ωB97X-D3(BJ) run on gaseous SnCl3(acac), name: (acetylacetonato)trichlorotin finished: net atomic charge of tin in the Hirshfeld scheme = 0.60 e, lowest Cl Hirshfeld atomic charge = -0.22 e, max. Hirshfeld charge on one Cl atom = -0.18 e, Hirshfeld charge on the 2,4-pentanedionato ligand = 0.00 e